First-principles data

- tetragonal CoIrNi6 in P4/mmm, #123: DFT (PBEsol) density of states within about 0.2 eV of the Fermi level 1.701 states/eV per atom, spin polarisation near the Fermi level -50.62 %, largest spin moment on one atom 1.743 μB